DFT results

Formula	Space group	Method	Result
monoclinic CuNaS2Sr	P2/c	r2SCAN shifted to the HSE06 gap	long-wavelength index of refraction 2.08; optical dielectric constant 4.31; n at 589 nm 2.16; zero-frequency electronic birefringence Δn(0) 0.117; optical birefringence at 589 nm 0.132; V-number 17
rhombohedral CoO6WZn2	R3	r2SCAN+U shifted to the HSE06 gap	long-wavelength index of refraction 2.24; optical dielectric constant 5.03; n at 589 nm 2.34; zero-frequency electronic birefringence Δn(0) 0.044; optical birefringence at 589 nm 0.052; V-number 16
trigonal Cl6PbSbTl	P-31c	r2SCAN+rVV10 shifted to the HSE06 gap	long-wavelength index of refraction 2.04; optical dielectric constant 4.17; n at 589 nm 2.14; zero-frequency electronic birefringence Δn(0) 0.028; optical birefringence at 589 nm 0.027; V-number 14
tetragonal Ag2BeGeO4	I-4	r2SCAN shifted to the HSE06 gap	long-wavelength index of refraction 1.99; optical dielectric constant 3.95; n at 589 nm 2.06; zero-frequency electronic birefringence Δn(0) 0.016; optical birefringence at 589 nm 0.021; direct absorption edge (α = 1 μm⁻¹) 2.61 eV